rVV10 run on ordered SrMg₀.₅Zn₀.₅ in No. 160, tin at the magnesium position (Sn_Mg), 1/7 substitution (remark: doubtful: it includes the strain energy of another functional's geometry) finished: substitution energy E_sub = -1.1 eV
MACE-MPA-0 (machine-learned potential) run on BaPt₂Cd₄ intermetallic in No. 136, lithium at the cadmium position (Li_Cd), 1/16 substitution finished: substitution energy E_sub = -0.2 eV
MACE-MPA-0 (machine-learned potential) run on MoPd₆Al intermetallic in No. 123, tungsten at the molybdenum position (W_Mo), 1/4 substitution finished: substitution energy E_sub = 0.0 eV
HSE run on Ruddlesden–Popper Ba₃Sn₂O₇, niobium at the tin position (Nb_Sn), 1/4 substitution (remark: doubtful: it includes the strain energy of another functional's geometry) finished: substitution energy E_sub = -2.8 eV
optB86b-vdW run on Co5Al6 in C2/m, Fe substituting for Co (14-fold site), 1 in 15 (remark: doubtful: it includes the strain energy of another functional's geometry) finished: substitution energy E_sub = 0.4 eV
PET-MAD-S 1.6 (machine-learned potential) run on Mg₂Cd₄Se₅Te in No. 156, aluminum at the magnesium position (Al_Mg) (next to 3 Se and 1 Te), 1/8 substitution finished: substitution energy E_sub = 1.4 eV
r²SCAN run on W3Mo5 in P4mm, Nb substituting for Mo (site 2 of 4), 1 in 20 finished: substitution energy E_sub = -0.3 eV
GGA-PBEsol run on yttrium nickel silicide (YNi₃Si₃) in No. 139, copper at the nickel position (Cu_Ni) (5-fold site), 1/12 substitution finished: substitution energy E_sub = 1.0 eV
r²SCAN run on LuTaO4 in C2/m, N substituting for O (next to 1 Lu and 2 Ta), 1 in 24 finished: substitution energy E_sub = 5.5 eV
GGA-PBEsol run on SmCoGa₅ intermetallic in No. 123, tin at the gallium position (Sn_Ga) (3-fold site), 1/20 substitution (remark: not the ground state) finished: substitution energy E_sub = 0.2 eV
PET-MAD-S 1.6 (machine-learned potential) run on ordered Sn₀.₄Ge₀.₆S₀.₄Se₀.₆ in No. 8, lead at the germanium position (Pb_Ge) (site 1 of 3), 1/9 substitution finished: substitution energy E_sub = -1.1 eV
r²SCAN run on Ga₇P₄Sb₃ in No. 8, silicon at the antimony position (Si_Sb) (site 1 of 3), 1/9 substitution finished: substitution energy E_sub = 0.3 eV